First-principles data

monoclinic Sr4GeSeI2 (space group P2/m, no. 10), point defect V_I⁰ (site 2 of 2), 32 atoms per supercell | DFT-r2SCAN | net spin moment of the cell 1 μB | largest spin moment on one atom 0.033 μB